Computed values

[r2SCAN] monoclinic HfO2 (space group P21/c), N on O's site next to Ta on Hf's site, on the O site with 4 Hf neighbours at a mean 2.20 Å, net spin 1 μB at charge +1 and 0 μB at charge 0, in a metastable form at charge +1 (remark: one charge is never the lowest (negative U); such barriers missed their lab check, and real ones can be far lower): electron capture barrier Eb (classical, CCD, initial charge state q = +1) = 1.71 eV
[HSE06] zinc-blende gallium arsenide (space group F-43m), defect pair of C replacing As and a Ga vacancy defect, M_tot = 0 μ_B at q = 0, M_tot = 1 μ_B at q = -1, metastable state at q = -1 (remark: the same atoms are lower as another defect; the pair isn't bound at some charges; one vibration describes it poorly; such barriers missed their lab check, and real ones can be far lower): electron capture barrier Eb (classical, CCD, initial charge state q = 0) = 0.04 eV, ΔEb for e⁻ capture (Marcus), initial charge state 0 = 0.03 eV
[r2SCAN] wurtzite gallium nitride (space group P6_3mc), defect pair of Ca replacing Ga and a Ga vacancy defect, net spin moment: 2 μB for charge +2, 1 μB for charge +1 (remark: the same atoms are lower as another defect; one charge would lose its carrier to a band; such barriers missed their lab check, and real ones can be far lower): height of the crossing point above the initial-state minimum in the configuration coordinate diagram, hole capture at q = +1 = 0.19 eV
[r2SCAN] corundum (alumina), defect pair of C replacing O and H at an interstitial site, net spin moment: 1 μB for charge -2, 0 μB for charge -3 (remark: one charge is never the lowest (negative U); the pair isn't bound at some charges; the carrier changes its orbital on the way; such barriers missed their lab check, and real ones can be far lower): electron capture barrier Eb (classical, CCD, initial charge state q = -2) = 0.00 eV, ΔEb for e⁻ capture (Marcus), initial charge state -2 = 0.01 eV, hole capture barrier from Marcus theory (initial charge state -3) = 0.66 eV
[DD-r2SCAN] monoclinic gallium oxide, Pd replacing Ga, at the Ga site with 6 O neighbors (average distance 2.00 Å), spin moment 0 μB in the +1 charge state and 1 μB in the 0 charge state (remark: from an extrapolated curve; such barriers missed their lab check, and real ones can be far lower): electron capture barrier Eb (classical, CCD, initial charge state q = +1) = 0.45 eV
[r2SCAN] CuAu-type GaInAs2, Ti replacing Ga, net spin moment: 0 μB for charge +1, 1 μB for charge 0 (remark: one charge would lose its carrier to a band; such barriers missed their lab check, and real ones can be far lower): electron capture barrier Eb (classical, CCD, initial charge state q = +1) = 0.03 eV, ΔEb for e⁻ capture (Marcus), initial charge state +1 = 0.03 eV, height of the crossing point above the initial-state minimum in the configuration coordinate diagram, hole capture at q = 0 = 0.08 eV, hole capture barrier from Marcus theory (initial charge state 0) = 0.08 eV
[HISS] diamond-cubic Ge (space group Fd-3m), N on Ge's site next to interstitial O, net spin 1 μB at charge 0 and 0 μB at charge -1 (remark: from an extrapolated curve; such barriers missed their lab check, and real ones can be far lower): electron capture barrier Eb (classical, CCD, initial charge state q = 0) = 0.02 eV, height of the crossing point above the initial-state minimum in the configuration coordinate diagram, hole capture at q = -1 = 0.02 eV
[r2SCAN] beta-silicon nitride (space group P6_3/m), defect pair of P replacing Si and O at an interstitial site, M_tot = 0 μ_B at q = +1, M_tot = 1 μ_B at q = 0, metastable state at q = +1 (remark: it has rearranged away from the named sites; the pair isn't bound at some charges; one vibration describes it poorly; one charge would lose its carrier to a band; such barriers missed their lab check, and real ones can be far lower): height of the crossing point above the initial-state minimum in the configuration coordinate diagram, hole capture at q = 0 = 0.84 eV
[HSE06] monoclinic zirconia (space group P2_1/c), C replacing O, on O bonded to 3 Zr at 2.09 Å on average, magnetization 2 μB per cell at charge +2 and 1 μB per cell at charge +1, not the lowest-energy form at charge +2 (remark: one charge is never the lowest (negative U); the host also self-traps holes; such barriers missed their lab check, and real ones can be far lower): height of the crossing point above the initial-state minimum in the configuration coordinate diagram, hole capture at q = +1 = 0.77 eV, hole capture barrier from Marcus theory (initial charge state +1) = 0.79 eV
[HSE06] 4H-silicon carbide (space group P6_3mc), defect pair of B replacing C and a Si vacancy defect, C(h) and Si(h) sites, M = 0 μB (q = +1) and 1 μB (q = 0) (remark: one charge is never the lowest (negative U); the same atoms are lower as another defect; the spin is unsure; it has rearranged away from the named sites; the carrier changes its orbital on the way; from an extrapolated curve; such barriers missed their lab check, and real ones can be far lower): electron capture barrier Eb (classical, CCD, initial charge state q = +1) = 0.06 eV
[DD-r2SCAN] diamond cubic silicon, defect pair of substitutional B and substitutional Pt, net spin moment: 0 μB for charge +1, 1 μB for charge 0 (remark: from an extrapolated curve; such barriers missed their lab check, and real ones can be far lower): electron capture barrier Eb (classical, CCD, initial charge state q = +1) = 1.59 eV, height of the crossing point above the initial-state minimum in the configuration coordinate diagram, hole capture at q = 0 = 0.22 eV
[HISS] rutile tin dioxide (space group P4_2/mnm), Hg replacing Sn, net spin moment: 1 μB for charge -1, 0 μB for charge -2 (remark: such barriers missed their lab check, and real ones can be far lower): electron capture barrier Eb (classical, CCD, initial charge state q = -1) = 0.05 eV, ΔEb for e⁻ capture (Marcus), initial charge state -1 = 0.07 eV, hole capture barrier from Marcus theory (initial charge state -2) = 0.74 eV
[HISS] α-quartz silica (space group P3_221), defect pair of Zr replacing Si and Zr replacing Si, net spin moment: 1 μB for charge +1, 0 μB for charge 0 (remark: it has rearranged away from the named sites; the pair isn't bound at some charges; one vibration describes it poorly; such barriers missed their lab check, and real ones can be far lower): height of the crossing point above the initial-state minimum in the configuration coordinate diagram, hole capture at q = 0 = 0.11 eV
[DD-r2SCAN] bixbyite In2O3 (space group Ia-3), interstitial N, net spin 1 μB at charge +2 and 2 μB at charge +1 (remark: one vibration describes it poorly; from an extrapolated curve; such barriers missed their lab check, and real ones can be far lower): electron capture barrier Eb (classical, CCD, initial charge state q = +2) = 2.06 eV, ΔEb for e⁻ capture (Marcus), initial charge state +2 = 0.33 eV
[r2SCAN] hexagonal lanthanum oxide, Cu replacing La, net spin moment: 1 μB for charge -1, 0 μB for charge -2 (remark: it has rearranged away from the named sites; one vibration describes it poorly; the host also self-traps holes; from an extrapolated curve; such barriers missed their lab check, and real ones can be far lower): height of the crossing point above the initial-state minimum in the configuration coordinate diagram, hole capture at q = -2 = 0.08 eV
[HISS] cubic Y2O3 (space group Ia-3), Co on Y's site, on the Y site with 6 O neighbours at a mean 2.28 Å, net spin 4 μB at charge 0 and 3 μB at charge -1 (remark: the carrier changes its orbital on the way; a real capture probably passes through an excited state; such barriers missed their lab check, and real ones can be far lower): electron capture barrier Eb (classical, CCD, initial charge state q = 0) = 1.61 eV, ΔEb for e⁻ capture (Marcus), initial charge state 0 = 1.53 eV
[DD-r2SCAN] MgO (space group Fm-3m), Re on Mg's site, net spin 3 μB at charge +2 and 2 μB at charge +1 (remark: the carrier changes its orbital on the way; from an extrapolated curve; such barriers missed their lab check, and real ones can be far lower): electron capture barrier Eb (classical, CCD, initial charge state q = +2) = 1.37 eV
[r2SCAN] anatase titanium dioxide, Sc replacing Ti, net spin moment: 0 μB for charge +1, 1 μB for charge 0 (remark: the same atoms are lower as another defect; the spin is unsure; may be a broken-symmetry spin state; the carrier changes its orbital on the way; the host also self-traps holes; from an extrapolated curve; such barriers missed their lab check, and real ones can be far lower): height of the crossing point above the initial-state minimum in the configuration coordinate diagram, hole capture at q = 0 = 0.19 eV, hole capture barrier from Marcus theory (initial charge state 0) = 0.20 eV
[HISS] wurtzite AlN (space group P63mc), P on Al's site, net spin 0 μB at charge +2 and 1 μB at charge +1 (remark: one charge is never the lowest (negative U); from an extrapolated curve; such barriers missed their lab check, and real ones can be far lower): electron capture barrier Eb (classical, CCD, initial charge state q = +2) = 0.01 eV, ΔEb for e⁻ capture (Marcus), initial charge state +2 = 0.04 eV, hole capture barrier from Marcus theory (initial charge state +1) = 1.85 eV
[HISS] HZO (space group Pc), Hf vacancy defect, M_tot = 0 μ_B at q = -2, M_tot = 1 μ_B at q = -3, metastable state at q = -3 (remark: a lower electronic state was found; one charge is never the lowest (negative U); one vibration describes it poorly; the host also self-traps holes; such barriers missed their lab check, and real ones can be far lower): height of the crossing point above the initial-state minimum in the configuration coordinate diagram, hole capture at q = -3 = 0.53 eV
[HISS] zinc-blende CdTe (space group F-43m), Os on Cd's site, net spin 2 μB at charge 0 and 3 μB at charge -1 (remark: the spin is unsure; a lower electronic state was found; such barriers missed their lab check, and real ones can be far lower): electron capture barrier Eb (classical, CCD, initial charge state q = 0) = 0.03 eV, ΔEb for e⁻ capture (Marcus), initial charge state 0 = 0.03 eV, hole capture barrier from Marcus theory (initial charge state -1) = 1.63 eV
[r2SCAN] B3 aluminum arsenide, Al vacancy defect, M_tot = 2 μ_B at q = +1, M_tot = 3 μ_B at q = 0, metastable state at q = +1 (remark: the same atoms are lower as another defect; may be a broken-symmetry spin state; the spin is unsure; one charge would lose its carrier to a band; such barriers missed their lab check, and real ones can be far lower): height of the crossing point above the initial-state minimum in the configuration coordinate diagram, hole capture at q = 0 = 0.13 eV
[DD-r2SCAN] IGZO (space group P2/m), defect pair of a Ga-on-Zn antisite and an In vacancy defect, cations ordered, In site, first shell of 6 O with mean distance 2.19 Å, m_tot = 1 μB at q = +1 and 2 μB at q = 0, metastable (not lowest-energy) state at q = +1 (remark: may be a broken-symmetry spin state; one charge is never the lowest (negative U); the same atoms are lower as another defect; such barriers missed their lab check, and real ones can be far lower): height of the crossing point above the initial-state minimum in the configuration coordinate diagram, hole capture at q = 0 = 0.00 eV, hole capture barrier from Marcus theory (initial charge state 0) = 0.01 eV
[r2SCAN] antiferrodistortive strontium titanate, Re replacing Ti, net spin moment: 2 μB for charge +1, 3 μB for charge 0 (remark: the carrier changes its orbital on the way; depends on the cell's size; may include a distortion of the host itself; such barriers missed their lab check, and real ones can be far lower): electron capture barrier Eb (classical, CCD, initial charge state q = +1) = 0.02 eV, ΔEb for e⁻ capture (Marcus), initial charge state +1 = 0.02 eV, hole capture barrier from Marcus theory (initial charge state 0) = 0.52 eV